Computed values

SbTeBr [P3m1] was studied in rVV10, where its stiffness matrix element C44 equals 14.35 GPa and its Poisson's ratio (Voigt–Reuss–Hill average) equals 0.275.
GaGeO3 [#162] was studied in MACE-MPA-0 (machine-learned potential), where its bulk elastic modulus equals 128 GPa.
Within r²SCAN+SOC, Ca6Si2NF [Fm-3m] is found to have an effective mass of electrons of 0.09 m_0.
Within r2SCAN meta-GGA, a (010)-oriented Zr3C2O surface [#12] (9.8 Å thick film) is found to have an electronic DOS in a window of about ±0.2 eV centered on the Fermi energy of 0.382 states/eV per atom.
Within DFT (PBEsol), TiSi2O6 [#9] (remark: doubtful) is found to have a directionally averaged hole effective mass (harmonic mean) of 2.864 m_0.
Within r²SCAN+rVV10, silicon substituting for aluminum in In2AlPSb2 [#119] (1 out of 5) (remark: doubtful) is found to have an energy of substitution of 1.52 eV.
A neutral carbon monovacancy (site 3 of 4) in Hf5TiC6 [#123] (48-atom supercell, referenced to the pure elements) was studied in r²SCAN-L (remark: doubtful: it includes the strain energy of another functional's geometry), where its energy of formation equals 1.13 eV.
Within r2SCAN meta-GGA, In3Ga4P4As3 [#160] is found to have a theoretical maximum gap around the Fermi energy of 0.524 eV and a theoretical HOMO-LUMO gap of 0.524 eV.
a (0001)-oriented Ca3WN3 surface [#176] (5.0 Å thick film) was studied in DFT (PBEsol), where its mean NN distance equals 2.059 angstrom, its film thickness t from the outermost nuclear positions equals 2.547 angstrom and its shortest interatomic distance equals 1.852 angstrom.
Within r2SCAN meta-GGA, Hf substituting for Co in Heusler MnCo2Si [Fm-3m] (1 in 16) is found to have an electronic DOS in a window of about ±0.4 eV centered on the Fermi energy of 0.266 states/eV per atom, an electron spin polarization in an energy window around EF of 68.79 %, a total spin moment per cell of 41 μ_B and a largest atomic spin magnetic moment of 3.287 μ_B.
A neutral hydrogen interstitial in cobalt(II) selenide (CoSe) [#164] (36 atoms per supercell) was studied in r²SCAN+rVV10, where its max. displacement of host atoms equals 0.168 angstrom.
Within DFT (PBEsol), beryllium substituting for silicon (4-fold site) in benitoite-type BaSi4O9 (1 out of 8) is found to have a total spin moment per cell of 1.97 μ_B and a largest atomic spin magnetic moment of 0.435 μ_B.
Within DFT (PBEsol), the (101) surface of MgHf4Zn [P4/mmm] (12.2 Å film) is found to have a surface formation energy of 1.90 J m⁻².
P substituting for O (site 1 of 4) in CsB2TaO6 [Pmn21] (1 in 24) was studied in SCAN+rVV10, where its total spin moment per cell equals 1 μ_B and its largest atomic spin magnetic moment equals 0.357 μ_B.
Within optB88-vdW, NbMo3S4Se4 [P-6m2] is found to have an electronic DOS in a window of about ±0.4 eV centered on the Fermi energy of 0.229 states/eV per atom.
Within DFT (PBEsol), Ba2Sr2Zn [#139] is found to have an electronic DOS in a window of about ±0.2 eV centered on the Fermi energy of 1.161 states/eV per atom.
Li2CuSn2 [#141] was studied in DFT (PBEsol), where its electronic DOS in a window of about ±0.2 eV centered on the Fermi energy equals 0.273 states/eV per atom.
Within rev-vdW-DF2, Bi3TeS3 [#8] is found to have a volume per atom of 28.0 Å³ per atom.
Within DFT (PBEsol), a (100)-oriented BaMnRhP2 surface [#119] (7.8 Å thick film) is found to have a vacuum work function of 3.89 eV.
Within TASK, a (0001)-oriented film of Au2Ag3 (parent-cubic {111} orientation, with a thickness of about 12 Å) is found to have a vacuum work function of 4.16 eV.
a (010)-oriented YO2 surface [#12] (3.7 Å thick film) was studied in vdW-DF2 (remark: doubtful: it includes the strain energy of another functional's geometry), where its surface formation energy equals 1.33 J m⁻².
Within r2SCAN meta-GGA, the (11-20) surface of AgCu3Al2 [P3m1] (6.9 Å film) is found to have a mean NN distance of 2.494 angstrom, a film thickness t from the outermost nuclear positions of 5.834 angstrom and a shortest interatomic distance of 2.431 angstrom.
A neutral sulfur monovacancy in Hf3TiS2Se6 [#12] (36-atom supercell, referenced to the pure elements) was studied in PET-OMat-S+D3(BJ) (machine-learned potential), where its energy of formation equals 3.26 eV.
MgAg2SiTe2S2 [#5] was studied in optB88-vdW, where its heat of formation equals -0.49 eV/atom.